Computed values

1. Sr2HfTiO6 (P4/m): MACE-MPA-0 (machine-learned potential) isotropic shear modulus μ (Hill approximation) 100.9 GPa, Hill-averaged Young's modulus 250.8 GPa, stiffness matrix element C11 276.0 GPa, stiffness matrix element C12 85.96 GPa, stiffness matrix element C13 104.8 GPa, stiffness matrix element C33 328.6 GPa
2. Zn7HgS6Te2 (#156): Stillinger-Weber (force field) isotropic shear modulus μ (Hill approximation) 34.59 GPa, Hill-averaged Young's modulus 93.15 GPa, stiffness matrix element C11 175.4 GPa, stiffness matrix element C12 90.17 GPa, stiffness matrix element C13 67.21 GPa, stiffness matrix element C33 128.9 GPa
3. paraelectric lithium tantalate: DFT (PBEsol) isotropic shear modulus μ (Hill approximation) 103.3 GPa, Hill-averaged Young's modulus 254.4 GPa, stiffness matrix element C11 293.4 GPa, stiffness matrix element C12 66.53 GPa, stiffness matrix element C13 104.2 GPa [measured: LiTaO3 (R3c): Young's modulus 200 GPa (approximate value); LiTaO3 (trigonal, R3c): shear modulus 92.02 GPa (298 K, Hill average of measured adiabatic single-crystal elastic constants)]
4. L12 Pd3Pt, keeping the MnPd3 lattice: PET-OMat-S (machine-learned potential) isotropic shear modulus μ (Hill approximation) 48.86 GPa, Hill-averaged Young's modulus 135.3 GPa, stiffness matrix element C11 230.1 GPa, stiffness matrix element C12 178.1 GPa, stiffness matrix element C44 74.42 GPa, Poisson's ratio νH in the Hill approximation 0.385